Task: estimate the BEEF-vdW result for the (001) surface of NiCo₂ [No. 141] (15.5 Å film).
Answer: net spin moment 1.32 μ_B/atom

Task: estimate the DFT (PBEsol) result for NiFe₇ [No. 123].
Answer: net spin moment 2.18 μ_B/atom

Q: What does DFT (PBEsol) give for a freestanding sheet of CrTa₂S₆ [No. 12] (1 layer)?
A: The net spin moment is 0.28 μ_B/atom.

Q: What does r2SCAN+SOC give for Sc3CoRh2Pt6 [C2/m]?
A: The net spin moment is 0.21 μ_B/atom.